Simulation summary

Compound; Symmetry; Functional; Remark; Result
CsGeSeS2; P1; DFT-PBEsol; -; "GH 5.70 GPa; Hill-averaged Young's modulus 14.58 GPa; ω_max(Γ) of the simulation cell 477.0 cm-1; Poisson's ratio (Hill) 0.279; longitudinal wave velocity of the polycrystalline aggregate 2.216 km/s; polycrystalline shear wave velocity 1.228 km/s"
orthorhombic HfWAu8; #65; PET-MAD-S 1.6 (machine-learned potential); -; "GH 32.71 GPa; Hill-averaged Young's modulus 90.77 GPa; Poisson's ratio (Hill) 0.388; longitudinal wave velocity of the polycrystalline aggregate 3.132 km/s; polycrystalline shear wave velocity 1.342 km/s; θD from the mean sound velocity 173.2 K"
orthorhombic ordered Sn0.1Si0.9; #44; DFT-PBEsol; -; "GH 55.11 GPa; Hill-averaged Young's modulus 136.2 GPa; Poisson's ratio (Hill) 0.235; Vickers hardness (empirical model) 8.322 GPa; longitudinal wave velocity of the polycrystalline aggregate 7.406 km/s; polycrystalline shear wave velocity 4.356 km/s"
Ag2ZnSiS2Se2; Fmm2; PET-OMAD-S (machine-learned potential); -; "GH 20.83 GPa; Hill-averaged Young's modulus 56.46 GPa; Poisson's ratio (Hill) 0.355; longitudinal wave velocity of the polycrystalline aggregate 4.285 km/s; polycrystalline shear wave velocity 2.029 km/s; θD from the mean sound velocity 243.3 K"
cubic Ba2RuInO6; #225; MACE-MPA-0 (machine-learned potential); not the ground state; "GH 69.20 GPa; Hill-averaged Young's modulus 176.5 GPa; elastic stiffness c11 222.7 GPa; elastic stiffness c12 84.75 GPa; elastic stiffness c44 69.35 GPa; Poisson's ratio (Hill) 0.275"
monoclinic AgRhCu3; #10; PET-OMat-S (machine-learned potential); -; "GH 49.08 GPa; Hill-averaged Young's modulus 132.1 GPa; ω_max(Γ) of the simulation cell 244.8 cm-1; alloy formation enthalpy from the R-3m parent compounds Rh2Cu3 and Ag2Cu3 83.14 meV/atom; Poisson's ratio (Hill) 0.345; longitudinal wave velocity of the polycrystalline aggregate 4.609 km/s"
tetragonal ordered Mg0.5Cd0.5SnP2; #82; PET-OMat-S+D3(BJ) (machine-learned potential); -; "GH 28.59 GPa; Hill-averaged Young's modulus 74.18 GPa; elastic stiffness c11 85.17 GPa; elastic stiffness c12 48.80 GPa; elastic stiffness c13 49.62 GPa; elastic stiffness c33 82.40 GPa"
monoclinic Na2ThBrCl5; #8; rVV10; -; "GH 6.43 GPa; Hill-averaged Young's modulus 16.66 GPa; ω_max(Γ) of the simulation cell 273.8 cm-1; alloy formation enthalpy from the P-31m parent compounds Na2ThBr6 and Na2ThCl6 1.517 meV/atom; Poisson's ratio (Hill) 0.297"
tetragonal VMnRu2; #123; MACE-MPA-0 (machine-learned potential); -; "GH 94.21 GPa; Hill-averaged Young's modulus 247.6 GPa; elastic stiffness c11 354.8 GPa; elastic stiffness c12 110.8 GPa; elastic stiffness c13 189.7 GPa; elastic stiffness c33 311.2 GPa"
hexagonal Ru3Al5; #187; PET-OMat-S (machine-learned potential); -; "GH 34.82 GPa; Hill-averaged Young's modulus 96.76 GPa; elastic stiffness c11 231.2 GPa; elastic stiffness c12 96.68 GPa; elastic stiffness c13 96.68 GPa; elastic stiffness c33 275.6 GPa"
cubic Cs2KIrO6; #225; DFT-PBEsol; -; "GH 20.17 GPa; Hill-averaged Young's modulus 51.88 GPa; elastic stiffness c11 82.85 GPa; elastic stiffness c12 19.11 GPa; elastic stiffness c44 14.73 GPa"
orthorhombic Ti2AlSiGe; #44; PET-OMat-S (machine-learned potential); -; "GH 54.14 GPa; Hill-averaged Young's modulus 141.9 GPa; Poisson's ratio (Hill) 0.311; longitudinal wave velocity of the polycrystalline aggregate 6.460 km/s; polycrystalline shear wave velocity 3.386 km/s; θD from the mean sound velocity 450.2 K"